Calculated properties

TiSi2 [Cmcm], cleavage on the (010) plane, C49 structure, axes a < c < b, cut between atomic planes 1.57 Å apart, with Si outermost on both sides / r²SCAN / number of broken bonds per unit area: 47.7 per nm² / longitudinal stiffness coefficient C_nnnn along the plane normal n: 196 GPa